First-principles data

crystal	case	method	remark	result
SrZrO3 (perovskite, 8 f.u.) with Ga-for-Zr substitution (×2) and O vacancy (×1)	most stable configuration found, relaxed to zero stress, Amm2 symmetry	PBEsol	not checked against measurements; its symmetry isn't settled; a negative frequency is imaginary	lowest Γ-point optical phonon frequency (39-atom cell, no LO-TO splitting) -14 cm⁻¹; maximum optical phonon frequency at Γ (39-atom cell, LO–TO splitting neglected) 790 cm⁻¹
rutile-type TiO2–ZrO2 superlattice with (101) interfaces	layers alternately 2 and 2 cation planes thick, unstressed cell, SG P21/c	PBEsol	not checked against measurements	lowest Γ-point optical phonon frequency (48-atom cell, no LO-TO splitting) 81 cm⁻¹; maximum optical phonon frequency at Γ (48-atom cell, LO–TO splitting neglected) 783 cm⁻¹
rock-salt MgO with 2 Al on Mg sites and 1 Mg vacancy in a 16-formula-unit supercell	space group I4/mmm, lowest-energy configuration sampled, fully relaxed at zero pressure	PBEsol	not checked against measurements	lowest Γ-point optical phonon frequency (31-atom cell, no LO-TO splitting) 134 cm⁻¹; maximum optical phonon frequency at Γ (31-atom cell, LO–TO splitting neglected) 673 cm⁻¹